DFT results

r²SCAN predicts that AlCr3VS8 (R3m) has a specific isochoric heat capacity c_v at T = 298 K of 0.573 J/(g K).

r²SCAN predicts that BaAlGeF (P4/nmm) (absolute temperature 600 K) has a median group velocity of heat-carrying phonons along the direction of lowest thermal conductivity of 1.7 km s⁻¹ and a median relaxation time of heat-carrying phonons along the lowest-κ direction of 11 ps.